DFT results

Task: estimate the DFT-r2SCAN result for NaTi2(PO4)3 in R-3c.
Answer: m*_DOS (electrons) 17 m0, effective density of states in the conduction band at room temperature 1.7e+21 cm⁻³, energy separation to the next conduction band 0.00 eV, hole mass 1.9 m0, effective hole mass for density of states calculations 2.2 m0 and NV (300 K) 8.1e+19 cm⁻³

Q: What does r²SCAN+U give for KNiScF6 in Imma, no. 74?
A: The m*_DOS (electrons) is 6.2 m0, the effective density of states in the conduction band at room temperature is 3.9e+20 cm⁻³, the gap to the next-higher conduction band in the same spin channel is 0.26 eV, the hole mass is 5.5 m0, the effective hole mass for density of states calculations is 15 m0 and the NV (300 K) is 1.4e+21 cm⁻³.